DFT results

tungsten substituting for indium together with added hydrogen near the amorphous Al2O3/amorphous In3GaZn2O8 interface, d_int = 2.5 Å (in a-In3GaZn2O8, from interface #1) by DFT-HSE06 (remark: one site in one model; this method missed its lab check) => isotropic hyperfine coupling constant A_iso of the 183W nucleus with the most spin density, charge state +1 -80.3 MHz
Se vacancy with added H near the interface of amorphous HfO2 on monolayer WSe2, located in the single layer of WSe2, 1.6 Å off interface #1 by HSE06+D3(BJ) (remark: one site in one model; this method missed its lab check) => isotropic hyperfine coupling constant A_iso of the 183W nucleus with the most spin density, charge state 0 -0.6 MHz